## FeGe<sub>2</sub>F<sub>6</sub> (C2/c, monoclinic)
r2SCAN+U+rVV10 results
bulk over shear modulus: 1.76
longitudinal sound speed: 3.19 km/s
transverse sound speed: 1.81 km/s
mean sound speed: 2.01 km/s
Debye temperature: 247 K
minimum lattice thermal conductivity: 0.64 W/(m K)